compound  space group  method  shear modulus [GPa]  Young's modulus [GPa]  Poisson ratio  density [g/cm³]  hydrostatic bulk modulus [GPa]  universal anisotropy index  experiment
AgNiGaF6  P-31c  r2SCAN+U  18.7  50.8  0.36  4.79  51.7  1.3  -
Mn$_{2}$Fe$_{3}$Ge  I4$_{1}$/amd  DFT-r2SCAN  65.3  169  0.29  7.84  134  3.3  -
Ba$_{2}$YInTe$_{5}$  Cmc2$_{1}$  r2SCAN+rVV10  18.2  46.1  0.27  5.68  32.2  0.56  -
KAlPo$_{2}$  I4/mcm  r2SCAN+rVV10  14.1  34.7  0.23  5.90  21.2  0.39  -
MgNiCoF$_{6}$  P-31c  r2SCAN+U  49.7  130  0.31  4.30  109  0.46  -
HfVMo  Imma  DFT-r2SCAN  53.5  146  0.37  10.6  183  0.13  -
KPrP$_{4}$O$_{12}$  P2$_{1}$  DFT-r2SCAN  35.4  84.9  0.20  3.28  45.9  0.39  -
Cu$_{2}$In$_{2}$SeS$_{3}$  C2  DFT-r2SCAN  26.2  70.0  0.33  5.02  70.3  1.0  -
hafnium monoboride (HfB)  Cmcm  DFT-r2SCAN  176  410  0.16  12.2  203  0.14  HfB (cubic, Fm-3m): density = 12.8 g/cm³ (theoretical density)
Sr$_{2}$CaMgSe$_{4}$  P2/m  r2SCAN+rVV10  32.6  81.1  0.24  4.33  52.5  0.22  -
CsTi$_{2}$Cl$_{7}$  P2/c  r2SCAN+U+rVV10  13.4  33.2  0.24  3.06  20.4  0.45  -
Y$_{8}$CuAg$_{2}$  C2/m  DFT-r2SCAN  22.2  58.3  0.31  5.44  51.6  0.66  -
Sc$_{3}$PtCu$_{2}$  P-3m1  DFT-r2SCAN  44.1  117  0.33  7.36  113  0.20  -
Pd$_{6}$PtAu  P4/mmm  DFT-r2SCAN  52.1  143  0.37  14  189  0.68  -
Sr$_{5}$Ir$_{2}$Zn$_{5}$  C2/m  DFT-r2SCAN  18.7  47.2  0.26  5.86  32.6  0.29  -
Mg$_{3}$Ni$_{6}$Si$_{2}$  Im-3m  DFT-r2SCAN  74.9  184  0.23  5.45  112  0.46  -